First-principles data

When a neutral H interstitial in LaTaO4 (Cmc21) (24-atom cell, from the pure elements) is calculated with r2SCAN meta-GGA (remark: doubtful: it includes the strain energy of another functional's geometry), the E_f is 1.95 eV.

When Mg4Ir10CoNiB4 (P4/m, tetragonal) is calculated with r²SCAN+rVV10, the net magnetic moment μ is 0.21 Bohr magnetons per atom.